DFT results

With PBEsol+DMFT, we obtain for a neutral Mo-on-Ta antisite (next to 10 Co, 3 Ni and 3 Ta) in trigonal Ta-Mo-Co-Ni compound Ta2MoCo8Ni (P3m1) (36-site supercell) a largest lasting moment of a d shell in the paramagnet of 0.638 μB and a largest instantaneous moment of a d shell of 1.797 μB.